First-principles data

Within ωB97M-V//r²SCAN+rVV10, RuCp2 adsorbed on Si0.5Ge0.5(100)-(2×1), with one H on each dimer atom (coverage 0.82 per nm², intact) (remark: not checked against measurements; one random arrangement of the alloy) is found to have a ΔE_ads (negative means binding) of -0.66 eV.
Within PBE0-D3(BJ)//ωB97X-D3(BJ), the gas-phase dissociative electron attachment e⁻ + GaMe3(SMe2) → GaMe2(SMe2) + CH3⁻ (remark: not checked against measurements) is found to have a reaction threshold energy from thermochemistry at 0 K of 3.23 eV.